Calculated properties

| Formula | Case | Theory | Remark | Result |
|---|---|---|---|---|
| aqueous cleavage of the Si-As bond of SiH2(OH)-AsH2 (a cluster model of arsenic-doped silicon) by acid hydrolysis with H3O⁺ | associative attack at 1 molar etchant, with 3 more water molecules included explicitly | r2SCAN-D4/SMD//B3LYP-D4 | this method missed its lab check; probably too high, as the hydronium must stay beside the bond | Gibbs energy of the reactant complex relative to the separated reactants (25 °C) 27.5 kJ/mol; Gibbs energy of the first transition state relative to the separated reactants (2 H transfers, 25 °C) 72.8 kJ/mol; Gibbs energy of the first intermediate relative to the separated reactants (with the bond whole, 25 °C) 63.1 kJ/mol; Gibbs energy of the second intermediate relative to the separated reactants (adduct, 25 °C) 41.7 kJ/mol; Gibbs energy of the product complex relative to the separated reactants (25 °C) -28.1 kJ/mol |
| the aqueous cleavage of the Si-Si bond of SiF3-SiH2PH2 (a cluster model of phosphorus-doped silicon) by HF | 3 further explicit waters, etchant at 1 mol/L, associative path | ωB97M-V/SMD//B3LYP-D4 | this method missed its lab check | Gibbs energy of the reactant complex relative to the separated reactants (25 °C) 29.0 kJ/mol; Gibbs energy of the first transition state relative to the separated reactants (Si-F forms, Si-O forms and H transfer, 25 °C) 48.2 kJ/mol; Gibbs energy of the intermediate relative to the separated reactants (adduct, 25 °C) 34.6 kJ/mol; Gibbs energy of the second transition state relative to the separated reactants (Si-Si breaks and H transfer, 25 °C) 104.8 kJ/mol; Gibbs energy of the product complex relative to the separated reactants (25 °C) -97.5 kJ/mol |
| Si-H cleavage by NH$_{2}$O⁻(aq) in SiH$_{2}$(SiH$_{3}$)-H (cluster model for Si) | associative attack at 1 molar etchant, with 3 more water molecules included explicitly | LC-ωPBE-D3(BJ)/SMD//B3LYP-D4 | this method missed its lab check | Gibbs energy of the reactant complex relative to the separated reactants (25 °C) 24.6 kJ/mol; Gibbs energy of the first transition state relative to the separated reactants (Si-O forms, 25 °C) 33.2 kJ/mol; Gibbs energy of the intermediate relative to the separated reactants (adduct, 25 °C) 12.6 kJ/mol; Gibbs energy of the second transition state relative to the separated reactants (Si-H breaks and H transfer, 25 °C) 70.9 kJ/mol; Gibbs energy of the product complex relative to the separated reactants (25 °C) -48.1 kJ/mol |
| aqueous etch step in which H$_{3}$PO$_{4}$ breaks the Si-O bond of the Ti-silicate cluster SiF$_{3}$-OTi(OH)$_{3}$ | associative attack at 1 molar etchant, with 3 more water molecules included explicitly | PBE0-D3(BJ)/SMD//B3LYP-D4 | this method missed its lab check; includes the metal's uptake of water; the metal may hold too few waters; forms with a further bridge, which can be much lower, were left out | Gibbs energy of the reactant complex relative to the separated reactants (25 °C) 4.8 kJ/mol; Gibbs energy of the first transition state relative to the separated reactants (Si-O forms, 25 °C) 24.4 kJ/mol; Gibbs energy of the first intermediate relative to the separated reactants (adduct, 25 °C) -2.7 kJ/mol; Gibbs energy of the second transition state relative to the separated reactants (2 H transfers, 25 °C) 36.6 kJ/mol; Gibbs energy of the second intermediate relative to the separated reactants (adduct, 25 °C) 23.2 kJ/mol; Gibbs energy of the product complex relative to the separated reactants (25 °C) 25.4 kJ/mol |